Calculated properties

NaCd2PuO6 (space group R3) / DFT-r2SCAN / mean electron mass: 4.60 m_e
Cd3K2Ge2S8 (space group C2) / r2SCAN+rVV10 / mean electron mass: 0.31 m_e
UMg2TeO8 (space group Cmmm) / DFT-r2SCAN / mean electron mass: 25.00 m_e
CaTeO4 (space group P2/c) / DFT-r2SCAN / mean electron mass: 0.57 m_e
K4P2O6·4H2O (space group Cc) / DFT-r2SCAN / mean electron mass: 0.73 m_e
UO2Cl (space group Cmcm) / r2SCAN+rVV10 / mean electron mass: 17.00 m_e
C12H8AgN3O3S (space group P-1) / r2SCAN+rVV10 / mean electron mass: 8.40 m_e
BeZnTe2 (space group Pmn21) / r2SCAN+rVV10 / mean electron mass: 0.48 m_e